At the DFT-r2SCAN level, the Mo interstitial in m-HfO2 (net spin 2 μB at charge +2 and 1 μB at charge +1, in a metastable form at charge +1) shows a mass-weighted displacement ΔQ between the charge states (+2/+1) of 2.27 amu^½ Å and a largest displacement of an atom between the charge states (+2/+1) of 0.10 Å.